First-principles data

Compound  Case  Method  Remark  ¹¹⁵In NQCC (C_Q) [MHz]  EFG asymmetry parameter η
amorphous mixed oxide of indium, gallium and zinc in the atomic proportions 2:2:1  In atom (bonded to 6 O; to 5 O without the defect; 3.84 Å from the defect) at interstitial H (charge +1; as a hydroxyl; nearest metals Zn at 2.4 Å, Zn at 2.6 Å, In at 2.7 Å, In at 2.7 Å and In at 2.8 Å)  DFT-r2SCAN  such values missed their lab check, which had only other elements; a learned potential made the glass  -270  0.79
amorphous In-Ga-Zn oxide (In:Ga:Zn = 5:1:3)  In atom (bonded to 6 O; 3.64 Å from the defect) at an O vacancy holding one H (charge +1; as H on metal; the missing O was bonded to 3 In and 1 Zn; nearest metals Zn at 1.6 Å, In at 2.1 Å, In at 2.6 Å, Zn at 3.0 Å and In at 3.0 Å)  DFT-r2SCAN  such values missed their lab check, which had only other elements; a learned potential made the glass  206  0.73